## SiZr2TiO8 in P-4m2, tetragonal
PBE results
V/N: 10.7 Å^3/atom

## PdNi3 in Cmmm, +1% uniaxial strain along [001], other dimensions held
PBE results
calculated bandgap: 0.00 eV

## 4H-cadmium diiodide in P63mc, hexagonal
PBEsol results
remark: doubtful: it includes the strain energy of another functional's geometry
ΔE relative to R-3m: -0.01 meV per atom

## Ba2Hf2Bi3Br3 in P-6m2, hexagonal
PBEsol results
density ρ: 7.859 g cm⁻³
⟨d_NN⟩: 3.023 Å
lattice parameter a: 7.568 Å
unit-cell parameter c: 6.383 Å
Bi-site bond length averaged over the 2 nearest neighbours: 2.882 Å

## molybdenum(IV) selenide (MoSe2), nanosheet, isotropic in-plane strain of +1%
r2SCAN results
⟨d_NN⟩: 2.540 Å
z_max − z_min of the atomic positions: 3.288 Å
shortest center-to-vertex distance in the Se coordination polyhedron: 2.540 Å
first-shell Se bond distance (max.): 2.540 Å

## titanium(III) nitride (TiN), biaxial ε_∥ = +1.2%, (001) plane
GFN1-xTB (tight binding) results
lowest zone-centre optic mode frequency (negative when imaginary): 252.8 cm⁻¹

## TiSi2C3 in I-4m2, tetragonal
PBE results
calculated bandgap: 0.85 eV

## BST 50/50 (BaSrTi2O6) in P4/mmm, tetragonal, ordered, space group P4/mmm, 67% unlike pairs
HSE06 results
calculated bandgap: 3.18 eV
expt.: Ba0.5Sr0.5TiO3 (alloy, Pm-3m): optical gap = 3.05 eV (film, spin-coated at 5500 rpm on Si(100), annealed 850 C, reflectance Tauc plot)